Simulation summary

At the r2SCAN level, F on O's site in amorphous InGaZnO4 of low density (5.24 g/cm³) (charge -1, as a fluoride ion, with two electrons trapped near it, with F bonded to Zn at 1.99 Å, In at 2.33 Å) (remark: a learned potential made the glass; the ion has left its site, so it's more like an interstitial near a neutral vacancy) shows a wavenumber of the highest harmonic normal mode of the defect in a frozen host of 338 cm-1 and an atoms-in-molecules (AIM) charge on that fluorine atom of -0.82 e.